{"formula": "In2Zn2YLa", "sg": "P-3m1", "xc": "PET-MAD-S 1.6 (machine-learned potential)", "isotropic shear modulus μ (Hill approximation) [GPa]": 43.34, "E_Hill [GPa]": 106.5, "C11 [GPa]": 141.4, "C12 [GPa]": 39.68, "C13 [GPa]": 40.53, "C33 [GPa]": 82.64}
{"formula": "GaInCu2Pd2Hf2", "sg": "P-4m2", "case": "neutral Hf monovacancy (V_Hf) (14-fold site), 32-atom supercell, elemental reference states", "xc": "DFT (PBEsol)", "E_form [eV]": 1.72}
{"formula": "Ga2Au2Sb", "sg": "P63/mmc", "case": "neutral antisite Sb on the Au sublattice (Sb_Au), 30-site supercell", "xc": "DFT (LDA)", "density of electronic states g(E) within roughly 0.4 eV on either side of the Fermi level [states/eV per atom]": 0.353}
{"formula": "In2Al", "sg": "Fddd", "case": "neutral Al interstitial, 36-atom cell", "xc": "MS-PBEl", "density of electronic states g(E) within roughly 0.4 eV on either side of the Fermi level [states/eV per atom]": 0.423}
{"formula": "GaMo2C", "sg": "R3m", "case": "F replacing C (F_C), substituted fraction x = 1/7", "xc": "DFT (LDA)", "density of electronic states g(E) within roughly 0.4 eV on either side of the Fermi level [states/eV per atom]": 0.559}
{"formula": "AgIr2Mg3", "sg": "P4/mmm", "case": "(110) surface, 4.5 Å thick", "xc": "r2SCAN+rVV10", "remark": "doubtful", "density of electronic states g(E) within roughly 0.2 eV on either side of the Fermi level [states/eV per atom]": 0.772}
{"formula": "α-Si3N4", "case": "Nb replacing Si (Nb_Si) (site 2 of 2), substituted fraction x = 1/24", "xc": "WC", "total spin moment m_s of the cell [Bohr magnetons]": 1}
{"formula": "SnAg5", "sg": "R32", "xc": "AM05", "density of electronic states g(E) within roughly 0.4 eV on either side of the Fermi level [states/eV per atom]": 0.271}
{"formula": "Al2PtCo2IrTi2", "sg": "P-4m2", "xc": "DFT (r2SCAN)", "density of electronic states g(E) within roughly 0.4 eV on either side of the Fermi level [states/eV per atom]": 0.298, "electron spin polarization in an energy window around E_F [%]": 94.62, "largest local spin magnetic moment μ_spin [Bohr magnetons]": 1.528}
{"formula": "ordered Sn0.25Si0.75O2", "sg": "Immm", "xc": "DFT (PBEsol)", "static dielectric constant": 26.6}
{"formula": "SnTaK2O6", "sg": "Fm-3m", "case": "neutral native Sn interstitial (Sn_i), 30-atom supercell, elemental reference states", "xc": "mBEEF", "remark": "doubtful: it includes the strain energy of another functional's geometry", "E_form [eV]": 0.44}
{"formula": "Cu3NbS2Te2", "sg": "Cmm2", "xc": "hybrid DFT (HSE06)", "calculated largest energy gap near the Fermi level [eV]": 1.774, "calculated HOMO-LUMO energy gap ΔE_HL [eV]": 1.774}
{"formula": "infinite-layer CuCaO2", "case": "Si replacing Cu (Si_Cu), substituted fraction x = 1/8", "xc": "DFT (PBEsol)", "density of electronic states g(E) within roughly 0.4 eV on either side of the Fermi level [states/eV per atom]": 0.222}
{"formula": "Cd2RbCsSb2", "sg": "P4mm", "case": "Li replacing Cd (Li_Cd), substituted fraction x = 1/8", "xc": "vdW-DF2", "density of electronic states g(E) within roughly 0.4 eV on either side of the Fermi level [states/eV per atom]": 0.299}
{"formula": "Ga3Sr4Ge", "sg": "Pmm2", "case": "La replacing Sr (La_Sr) (next to 5 Ga and 2 Ge), substituted fraction x = 1/16", "xc": "DFT (PBEsol)", "substitutional energy [eV]": -0.21}
{"formula": "BiIn2SbTe4", "sg": "P2/m", "xc": "PBEsol+D3(BJ)", "calculated HOMO-LUMO energy gap ΔE_HL [eV]": 0.000}
{"formula": "Al2GeSe", "sg": "I-42d", "case": "S replacing Se (S_Se), substituted fraction x = 1/10", "xc": "SCAN+rVV10", "remark": "doubtful: it includes the strain energy of another functional's geometry", "substitutional energy [eV]": -0.41}
{"formula": "TlBr", "sg": "Cmcm", "case": "neutral Tl monovacancy (V_Tl), 24-atom cell, Br-rich growth conditions", "xc": "hybrid DFT (HSE06)", "remark": "doubtful: it includes the strain energy of another functional's geometry", "E_form [eV]": 0.37}
{"formula": "Zn3BeSe4", "sg": "R3m", "xc": "DFT (r2SCAN)", "formation enthalpy [eV atom⁻¹]": -0.84}
{"formula": "α-WC", "case": "Sc replacing W (Sc_W), substituted fraction x = 1/18", "xc": "DFT (r2SCAN)", "density of electronic states g(E) within roughly 0.4 eV on either side of the Fermi level [states/eV per atom]": 0.288}
{"formula": "PbNiTh", "sg": "F-43m", "case": "(110) surface, 11.6 Å thick", "xc": "TM", "remark": "doubtful: it includes the strain energy of another functional's geometry", "surface energy per unit area [J/m²]": 1.56}
{"formula": "Ga5As3Te3", "sg": "Pmm2", "case": "neutral Te monovacancy (V_Te) (3-fold site), 66-site supercell", "xc": "SOGGA", "density of electronic states g(E) within roughly 0.4 eV on either side of the Fermi level [states/eV per atom]": 0.104}
{"formula": "SnPd4Mn2Sb", "sg": "R-3m", "case": "Pb replacing Sb (Pb_Sb), substituted fraction x = 1/4", "xc": "PBEsol+DMFT", "largest paramagnetic-state d-shell local moment at long times [Bohr magnetons]": 3.980, "max. instantaneous d moment [Bohr magnetons]": 4.055}
{"formula": "Bi2SnZr6", "sg": "P31m", "case": "neutral Zr monovacancy (V_Zr) (11-fold site), 27-site supercell", "xc": "DFT (r2SCAN)", "average nearest-neighbor outward relaxation at the defect site [Å]": -0.024, "max. displacement of host atoms [Å]": 0.092}